Simulation summary

SrLaAg₂As₂ (#164), lattice fixed to that of SrLaAg₂Sb₂ by HSE (remark: without LO-TO splitting) => top zone-centre optical mode 132 cm-1
Ga2Al2BP5 (R3m) by r²SCAN (remark: without LO-TO splitting) => top zone-centre optical mode 725 cm-1
Hf₂AlSi₂ (#71), (010) biaxial strain, ε = -0.8% by GGA-PBEsol (remark: without LO-TO splitting) => top zone-centre optical mode 452 cm-1
GaPSe₄ (#112) by r²SCAN+D3(BJ) (remark: without LO-TO splitting) => top zone-centre optical mode 447 cm-1
PtSeSO₈ (#8), (010) biaxial strain, ε = -1.6% by PET-OMat-S+D3(BJ) (machine-learned potential) (remark: without LO-TO splitting) => top zone-centre optical mode 1272 cm-1
Y2AlSi2 (Immm) by r²SCAN (remark: without LO-TO splitting) => top zone-centre optical mode 364 cm-1
AlIn₃GeO₈ (#8) by r²SCAN (remark: without LO-TO splitting) => top zone-centre optical mode 783 cm-1
HfIrPtNi (Pmmm) by GGA-PBEsol (remark: without LO-TO splitting) => top zone-centre optical mode 208 cm-1
Sr₃CaSe₈ (#3) by SG4 (remark: without LO-TO splitting) => top zone-centre optical mode 232 cm-1
Rb₃KI₄ (#65), (001) biaxial strain, ε = -2% by r²SCAN (remark: without LO-TO splitting) => top zone-centre optical mode 111 cm-1
WPt₅ (#189), [11̄00] axis strained uniaxially by +3% by GGA-PBEsol (remark: without LO-TO splitting) => top zone-centre optical mode 189 cm-1
CsYRuH6 (F-43m) by MACE-MPA-0 (machine-learned potential) (remark: without LO-TO splitting) => top zone-centre optical mode 1740 cm-1